Calculated properties

NbOI2-type monolayer NbOI2, biaxial strain: +1%, starting geometry for relaxation: polar / DFT-PBEsol (remark: not checked against measurements) / 2D stress along the metal-oxygen chain axis (positive if tensile): 0.91 N/m / 2D stress along the halogen-bridged axis (positive if tensile): 0.71 N/m